HSE06 ΔSCF on r2SCAN geometries predicts that the nearest metal to an H on metal at an O vacancy holding one H (charge -1; with two electrons trapped on metals) in a-InGaZnO₄ model prepared by cooling at 3 K/ps (remark: not checked against measurements; a learned potential made the glass; some sites may ionize in a larger cell; most sites are probably less stable than at charge +1) has a scatter (1σ) of the core-level Zn 2p binding-energy shift (over 7 sites where that is Zn) of 0.26 eV.